First-principles data

When YAlO3 (#74) (-0.75% uniaxial deformation along [001]) is calculated with LAK (remark: doubtful), the hole mass (harmonic mean over directions) is 1.065 m_e.